Computed values

We ran HSE06 on rhombohedral Ca2 P2 Se6 (R$\bar{3}$, no. 148) and found that its theoretical lowest direct bandgap is 3.27 eV.
When the (111) face of cubic La1 Pt1 (Pm$\bar{3}$m, no. 221) is calculated with r2SCAN+rVV10, the surface energy γ is 1.11 J/m^2.
When a F substitutional on O in orthorhombic Li2 O2 Sr1 (Pnma, no. 62) is calculated with the study of a defect (r2SCAN, against HSE06's band edges), the ΔE$_f$ of the defect at midgap under optimal growth conditions for its formation is -0.50 eV.
We ran r²SCAN on the (10$\bar{1}$1) face of delafossite CuRhO$_2$ (R$\bar{3}$m, no. 166) and found that its work function φ is 5.62 eV.
We ran our DFT code (PBEsol) on Ru: the Ru(0001) surface with 1 N, 1 O, 1 Ru and 1 H added, structure 3993cb and found that its E − E$_{start}$ is 0.57 eV.
When the (110) surface of Y2Rh (I4/mcm) is calculated with PBE, the surface energy γ is 1.05 J/m^2.
When the (100) surface of MnFeCo4Ge2 (P4/mmm) is calculated with RPBE, the DFT-RPBE adsorption energy E$_{ads}$ of H is -0.68 eV, the DFT-RPBE adsorption energy E$_{ads}$ of N is -0.67 eV and the RPBE adsorption energy difference E$_{ads}$(H) − E$_{ads}$(N) is -0.02 eV.
We ran VASP (PBE-D3) on SiO$_2$-STF at T = 345 K and P = 6 bar (5% Cl2 in N2, emptied to 0.02 bar) and found that its cyclic working capacity is 0.718 mmol/g.
When CuGaO$_2$ doped to 10^20.65 cm⁻³ with magnesium and prepared at a growth temperature of 1100 °C, a copper share of 1 and an anion share of 0.65 is calculated with our DFT code (r2SCAN) (remark: in holes, at the solubility limit), the doping limit in cm⁻³ (log10) is 21.50.
When PuNiAl (P-62m) is calculated with r²SCAN, the volume per atom is 17.8 Å³ per atom.
We ran HSE06+D3 on MgBe2N2 (R-3m) and found that its magnetic moment per atom is 0.00 Bohr magnetons per atom.
When chalcopyrite MgSiP$_2$ (I$\bar{4}$2d, no. 122) is calculated with r2SCAN+rVV10, the magnetic moment per atom is 0.00 Bohr magnetons per atom.